DFT results

| compound | system | method | remark | ⁷¹Ga C_Q [MHz] | quadrupolar asymmetry parameter η_Q |
|---|---|---|---|---|---|
| InGaZnO4 in the amorphous phase | Ga atom (with a share of the trapped electrons; neighbours O at 1.88, 1.99, 2.09 and 2.11 Å; nearest metal Zn at 2.41 Å; 4.67 Å from the defect) at interstitial H (charge -1; as a hydroxyl; nearest metals Zn at 2.5 Å, Zn at 2.6 Å, In at 2.6 Å, In at 2.8 Å and Ga at 2.9 Å) | LAK on r2SCAN geometries | such values missed their lab check; a learned potential made the glass; metals trap two of the electrons, and in HSE06 such forms are almost never as stable as charge +1; includes a lasting rearrangement of the glass | -25.3 | 0.21 |